Simulation summary

orthorhombic Bi2 In1 Rb3 [No. 72] was studied in r²SCAN+rVV10, where its splitting of the top two valence bands equals 0.01 eV.
triclinic C26H28O4 [No. 2] was studied in r²SCAN+rVV10, where its splitting of the top two valence bands equals 0.12 eV.
LaAgSn2Se4 [P2/m] was studied in r²SCAN+rVV10, where its splitting of the top two valence bands equals 0.79 eV.
monoclinic Li5 O5 Pa1 [No. 12] was studied in r²SCAN, where its splitting of the top two valence bands equals 0.09 eV.
triclinic C13H6S12 [No. 2] was studied in r²SCAN+rVV10, where its splitting of the top two valence bands equals 0.57 eV.
orthorhombic Bi1 O9 V3 [No. 20] was studied in r²SCAN, where its splitting of the top two valence bands equals 0.00 eV.
In2TiO3 [Pnma] was studied in r²SCAN+U, where its splitting of the top two valence bands equals 0.00 eV.
Within r²SCAN, β-BiNbO4 is found to have a splitting of the top two valence bands of 0.30 eV.